1. lithium aluminum chromium sulfide (LiAlCr4S8) (F-43m): r²SCAN shortest Al–S distance 2.29 Å, shortest Cr–S distance 2.36 Å, shortest Li–S distance 2.36 Å